Computed values

| crystal | symmetry | method | result |
|---|---|---|---|
| LiAcAgGe2 | I-4m2 | DFT-r2SCAN | product of resistivity and electron mean free path along the least favourable axis 23.1 ×10⁻¹⁶ Ω m² |
| Rh2Ru3La8 | C2/m | DFT-r2SCAN | product of resistivity and electron mean free path along the least favourable axis 60.8 ×10⁻¹⁶ Ω m² |
| Pt5SiBi | P4/mmm | DFT-r2SCAN | product of resistivity and electron mean free path along the least favourable axis 17.8 ×10⁻¹⁶ Ω m² |
| ZnNi2Si2 | P-3m1 | DFT-r2SCAN | product of resistivity and electron mean free path along the least favourable axis 14.4 ×10⁻¹⁶ Ω m² |
| AlCu2Y5 | I4/mcm | DFT-r2SCAN | product of resistivity and electron mean free path along the least favourable axis 21.6 ×10⁻¹⁶ Ω m²; degree of spin polarization of the current 1 % |
| Sc8Sn2Te | C2/m | DFT-r2SCAN | product of resistivity and electron mean free path along the least favourable axis 99.4 ×10⁻¹⁶ Ω m² |
| PtNi2Sc6 | Immm | DFT-r2SCAN | product of resistivity and electron mean free path along the least favourable axis 37.6 ×10⁻¹⁶ Ω m² |
| AuCu2Pt | P4/mmm | DFT-r2SCAN | product of resistivity and electron mean free path along the least favourable axis 10.6 ×10⁻¹⁶ Ω m² |
| Al2Pd3Y | P6/mmm | DFT-r2SCAN | product of resistivity and electron mean free path along the least favourable axis 17.9 ×10⁻¹⁶ Ω m² |
| Ir5Zr4Mg | P4/mmm | DFT-r2SCAN | product of resistivity and electron mean free path along the least favourable axis 93.6 ×10⁻¹⁶ Ω m² |
| RuCoLa2Si2 | P-4m2 | DFT-r2SCAN | product of resistivity and electron mean free path along the least favourable axis 32.0 ×10⁻¹⁶ Ω m² |
| Ga4Pd2Mg | P42/mnm | DFT-r2SCAN | product of resistivity and electron mean free path along the least favourable axis 16.1 ×10⁻¹⁶ Ω m² |
| Sn2Pd2La | I4/mmm | DFT-r2SCAN | product of resistivity and electron mean free path along the least favourable axis 16.0 ×10⁻¹⁶ Ω m² |
| ErPtGa | Pnma | DFT-r2SCAN | product of resistivity and electron mean free path along the least favourable axis 23.9 ×10⁻¹⁶ Ω m² |
| InCuMg6 | I4/mmm | DFT-r2SCAN | product of resistivity and electron mean free path along the least favourable axis 10.5 ×10⁻¹⁶ Ω m² |
| InZrHfC | P-3m1 | DFT-r2SCAN | product of resistivity and electron mean free path along the least favourable axis 82.2 ×10⁻¹⁶ Ω m² |
| ZnIr8Y3 | R3m | DFT-r2SCAN | product of resistivity and electron mean free path along the least favourable axis 19.1 ×10⁻¹⁶ Ω m² |
| AlPt3Ni12 | P4/mmm | DFT-r2SCAN | product of resistivity and electron mean free path along the least favourable axis 14.2 ×10⁻¹⁶ Ω m²; degree of spin polarization of the current 50 % |
| NiCoSrSi2 | I-4m2 | DFT-r2SCAN | product of resistivity and electron mean free path along the least favourable axis 21.1 ×10⁻¹⁶ Ω m² |
| ZnY8Te4Se3 | R-3m | r2SCAN+rVV10 | product of resistivity and electron mean free path along the least favourable axis 40.7 ×10⁻¹⁶ Ω m² |
| ZnAg2Cl5 | C2/c | r2SCAN+rVV10 | product of resistivity and electron mean free path along the least favourable axis 244 ×10⁻¹⁶ Ω m² |
| Bi2CrY6 | P-62m | r2SCAN+rVV10 | product of resistivity and electron mean free path along the least favourable axis 75.9 ×10⁻¹⁶ Ω m²; degree of spin polarization of the current 48 % |
| In3Pt4Y2Si | P-4m2 | DFT-r2SCAN | product of resistivity and electron mean free path along the least favourable axis 62.8 ×10⁻¹⁶ Ω m² |
| Ir2Pt | P-3m1 | DFT-r2SCAN | product of resistivity and electron mean free path along the least favourable axis 5.74 ×10⁻¹⁶ Ω m² |
| Zr5HfP6 | C2/m | DFT-r2SCAN | product of resistivity and electron mean free path along the least favourable axis 11.7 ×10⁻¹⁶ Ω m² |
| Pd2CoTe2 | Ibam | DFT-r2SCAN | product of resistivity and electron mean free path along the least favourable axis 27.7 ×10⁻¹⁶ Ω m² |
| CuAu4Zn5 | P4/mmm | DFT-r2SCAN | product of resistivity and electron mean free path along the least favourable axis 11.1 ×10⁻¹⁶ Ω m² |
| Zn3Pd5La2 | Ibam | DFT-r2SCAN | product of resistivity and electron mean free path along the least favourable axis 28.9 ×10⁻¹⁶ Ω m² |
| ZnPt2TiCa | I-4m2 | DFT-r2SCAN | product of resistivity and electron mean free path along the least favourable axis 18.6 ×10⁻¹⁶ Ω m² |
| Zn2AuSr2 | C2/m | DFT-r2SCAN | product of resistivity and electron mean free path along the least favourable axis 37.7 ×10⁻¹⁶ Ω m² |
| Zr2Pd2Zn3 | C2/m | DFT-r2SCAN | product of resistivity and electron mean free path along the least favourable axis 19.0 ×10⁻¹⁶ Ω m² |
| Al2Pt3 | P-3m1 | DFT-r2SCAN | product of resistivity and electron mean free path along the least favourable axis 10.4 ×10⁻¹⁶ Ω m² |